| Formula | Case | Theory | Remark | log10 of the rate constant from the adsorbed state in s⁻¹ at 250 °C |
|---|---|---|---|---|
| methylated amorphous SiO2 (a model of SiOCH), with 2.8 Si-CH3 and 1.4 OH per nm² | reaction O-H* + Ru(EtCp)2 → O-Ru(EtCp)* + EtCpH (Ru(EtCp)2 = bis(ethylcyclopentadienyl)ruthenium) at a full inhibitor layer of butylphosphonic acid (bound by BuPO3H2 + OH* → PC4H10O3* + H2O; 0.7 per nm²), 1.45 nm² cell, gas at 10 Pa | transition-state theory on optB88-vdW//r2SCAN+rVV10 | not checked against measurements; one patch of a glass that a learned potential made; the slab may have a lower form; with estimated vibrations | -9.5 |